Simulation summary

Calculations on Ga4P3N [P-43m, #215] with PET-MAD-S 1.6+D3(BJ) (machine-learned potential) yield an energy of mixing from GaN and GaP in the F-43m structure of 164.2 meV/atom.